Computed values

When the (110) face of monoclinic In-Ga-Bi compound In₆Ga₂Bi in C2/m (8.5 Å thick) is calculated with HISS+SOC, the work function Φ is 3.83 eV.

We ran HISS on the (110) face of tetragonal Co-Ag-Zn compound CoAg₃Zn₄ in P4/mmm (10.1 Å thick) and found that its computed band-gap energy is 0.00 eV.

We ran r2SCAN on rhombohedral Ca-Mn-Rh compound Ca₂MnRh₃ in R3̄m and found that its density of states within about 0.4 eV of the Fermi energy is 0.632 states/eV per atom and its maximum local spin moment is 3.679 μ_B.

We ran TM on orthorhombic V-Mo-Cr compound V₄MoCr₃ in Pmmm and found that its density of states within about 0.4 eV of the Fermi energy is 1.006 states/eV per atom.

When the (100) face of monoclinic calcium rhodium fluoride (Ca₂RhF₈) in C2/m (9.0 Å thick) is calculated with PBEsol, the density of states within about 0.2 eV of the Fermi energy is 0.476 states/eV per atom, the spin polarisation near the Fermi level is -99.72 % and the maximum local spin moment is 0.545 μ_B.

When CsY2F7 in Cmmm is calculated with HSE06, the computed max. energy gap near EF is 8.816 eV and the computed gap between the highest occupied and lowest unoccupied levels is 8.816 eV.

We ran optB88-vdW on Ag_Mo in rocksaline MgMoN₂ (sublattice concentration 1/8) (remark: doubtful: the moment doesn't fit the electron count, so bands are partly filled on this k-mesh) and found that its net μ_spin per cell is 1.748 μ_B and its maximum local spin moment is 0.260 μ_B.

When Sb_Ti in D022 TiAl₃ (with 20% antimony) is calculated with rMS-RPBEl, the density of states within about 0.4 eV of the Fermi energy is 0.409 states/eV per atom.